Simulation summary

- ordered In$_{0.25}$Ga$_{0.75}$S (R3m), $\mathrm{In_{S}}$ (q = 0) defect (site 2 of 4), 32-atom supercell: LDA (remark: doubtful: the moment doesn't fit the electron count, so bands are partly filled on this k-mesh) total magnetic moment per cell 0.562 μB, maximum atom-resolved spin moment 0.041 μB
- ordered LaPd$_2$Sb$_{1.5}$As$_{0.5}$ (P$\bar{4}$m2), $\mathrm{V_{Pd}}$ (q = 0) defect (site 2 of 3), 30-atom supercell: r2SCAN mean outward relaxation of the nearest neighbours around the defect -0.071 Å, largest host-atom relaxation distance 0.071 Å
- Ag1 Ti4 Zn1, film with its surfaces parallel to the (110) planes, thickness ≈ 8 Å, Au substituted for the outermost Ag: r2SCAN net magnetization 0.42 Bohr magnetons per atom
- ordered ZnS$_{0.25}$Se$_{0.75}$ (P3m1): HSE06 calculated largest gap near E$_F$ 2.539 eV, calculated energy gap between occupied and unoccupied states 2.539 eV
- Ga2 Te5 (I4/m), $\mathrm{Ni_{Ga}}$ defect, substituted fraction x = 1/8: r2SCAN substitution energy E$_{sub}$ 1.75 eV
- Ga1 In1 S2 Se1 (Cmc2$_1$): HSEsol calculated band-gap energy 2.37 eV
- Ac2 S2 Te1 (P$\bar{3}$m1), (11$\bar{2}$0) surface, 7.3-Å-thick slab: r2SCAN+D4 VBM depth below vacuum 4.15 eV
- La5Ir2Sb (Fmmm), neutral Sb vacancy, 32-atom cell: PBEsol mean density of states in a window of roughly ±0.4 eV centred on E$_F$ 0.951 states/eV per atom
- Ag2 In1 Zn1 (I4/mmm), $\mathrm{Au_{Ag}}$ defect, substituted fraction x = 1/16: r2SCAN+D4+SOC (remark: doubtful: it includes the strain energy of another functional's geometry) substitution energy E$_{sub}$ -0.33 eV
- Al1 Au2 Ba6 (Fmmm), $\mathrm{V_{Ba}}$ (q = 0) defect (9-fold site), 27-atom supercell: HSE12s mean density of states in a window of roughly ±0.4 eV centred on E$_F$ 0.806 states/eV per atom
- Ag5 Sn1 (Cmmm): PBEsol atomic volume 17.6 Å3/atom
- In2 Pd1 Y6 (P$\bar{6}$2m), $\mathrm{Lu_{Y}}$ defect (14-fold site), substituted fraction x = 1/18: HSE06 mean density of states in a window of roughly ±0.4 eV centred on E$_F$ 1.013 states/eV per atom